- TaPtS2Se2 (Pm): rev-vdW-DF2 a-axis length 5.921 Å, length of lattice vector b 3.521 Å, lattice parameter c 5.945 Å, theoretical density 8.014 g/cc, average nearest-neighbor distance 2.476 Å, lattice angle β of the conventional cell 90.44 deg
- TiMnTe4 (P-3m1), +1.5% biaxial strain in the (0001) plane: r2SCAN+rVV10 volume per atom 28 A^3/atom
- La2Pt2SiGe3 (Amm2), +1.5% uniaxial strain along [001]: r²SCAN (remark: doubtful) E_strain 1.741 meV per atom
- Cd3SSe2 (P3m1), +1.2% uniaxial strain along [0001]: r²SCAN a-axis length 4.266 Å, lattice parameter c 21.21 Å, theoretical density 5.238 g/cc, average nearest-neighbor distance 2.606 Å, minimum distance from Se to its nearest neighbors 2.643 Å, maximum distance from Se to its first-shell neighbors 2.673 Å
- Zr3GaC (Cmcm): TM electronic density of states near the Fermi level (within about 0.2 eV) 0.693 states/eV per atom
- Na3WO4 (I-42m): TASK electronic density of states near the Fermi level (within about 0.2 eV) 0.584 states/eV per atom
- Cu3AsTe4 (Pmn2_1), +0.75% biaxial strain in the (001) plane: r²SCAN electronic density of states near the Fermi level (within about 0.4 eV) 0.407 states/eV per atom, E_strain 0.865 meV per atom, avg. in-plane stress (+ = tension) 0.798 GPa
- Hf6NO (R-3): BLYP electronic density of states near the Fermi level (within about 0.2 eV) 0.537 states/eV per atom
- Y2NOCl (P3m1): SevenNet-l3i5 (machine-learned potential) elastic stiffness coefficient c44 25.29 GPa, VRH Poisson's ratio 0.330, isotropic aggregate V_P 5.180 km s⁻¹, transverse elastic wave velocity in the polycrystal 2.610 km s⁻¹, elastic-constant Debye temperature T_D 331.8 K
- BaCrO4 (I4_1/a): WC calculated direct band gap 2.795 eV; vs expt.: BaCrO4 (Pnma): band gap = 2.6 eV
- CuAu-I-type MnPt: DFT-LDA net magnetic moment μ 0.0 Bohr magnetons per atom
- Cs2InCl5 (P4/mmm), +1% uniaxial strain along [100]: GGA-PBEsol E_strain 0.199 meV per atom, uniaxial stress (+ tensile, − compressive) 0.180 GPa
- TiAgCoCu (Pmmm), on the lattice of TiRhCoCu: DFT-LDA electronic density of states near the Fermi level (within about 0.2 eV) 1.073 states/eV per atom, mean carrier speed at the Fermi energy 2.024 10⁵ m/s, highest spin magnetic moment among all atomic sites 0.000 Bohr magnetons
- LaPtAlGe (Cmcm), -1% uniaxial strain along [010]: GGA-PBEsol volume per atom 21 A^3/atom
- YRh2B2C (I4/mmm), at 10 GPa: HSE volume per atom 12 A^3/atom
- PtCuAl2 (Cmme): r2SCAN+rVV10 volume per atom 14 A^3/atom